| formula | space group | system | theory | result |
|---|---|---|---|---|
| Ba2Sr2Zn | - | slab model of the (001) surface, about 13 Å thick (on the ordered crystal's own axes) | HSE12s | DOS near EF (about ±0.2 eV) 1.094 states/eV per atom |
| MoPd3Rh5 | Imm2 | - | r2SCAN meta-GGA | DOS near EF (about ±0.4 eV) 0.969 states/eV per atom; ΔE_mix vs. I4/mmm MoPd8 and I4/mmm MoRh8 51.73 meV per atom |